DFT results

monoclinic Ba2AuSn2 (C2/m) was studied in r2SCAN meta-GGA, where its electronic density of states at the Fermi level N(EF) equals 0.65 per eV per atom. rhombohedral K3Tb3HfS8 (R-3m) was studied in r²SCAN+rVV10, where its me* in the ab plane equals 0.49 mₑ and its electron effective mass along [001] equals 1.5 mₑ. Within r2SCAN meta-GGA, cubic Ca4Ir7As6 (Im-3m) is found to have a partial DOS of Ca 3d states at EF per eV and Ca atom of 0.21, a partial DOS of Ir 5d states at EF per eV and Ir atom of 0.64, a partial DOS of As 4s states at EF per eV and As atom of 0.077 and a partial DOS of As 4p states at EF per eV and As atom of 0.23. Within r2SCAN meta-GGA, cubic Rh4BiSb12 (Im-3) is found to have an ε2^inter(3 eV) of 27 and an ε2^inter(5 eV) of 8.5. cubic SrPt4Bi (F-43m) was studied in r2SCAN meta-GGA, where its calculated bandgap energy equals 0.0 eV. Within r²SCAN+rVV10, monoclinic RbCrP2Se5S2 (C2) is found to have a mean atomic volume of 26 Å^3/atom. Experimentally, LiReO4 (phase not stated) has a formation enthalpy of -1060.4 kJ/mol (298.15 K). Within r2SCAN meta-GGA, LiReO4 (P-1) is found to have a formation energy per atom of -2.0 eV atom⁻¹. Within HSE06 hybrid DFT, trigonal ScInSnCl6 (P312) is found to have a calculated smallest direct band-gap energy Eg,dir of 3.72 eV, a calculated SOC-corrected band gap of 3.55 eV and a calculated minimum vertical band gap in the presence of SOC of 3.68 eV.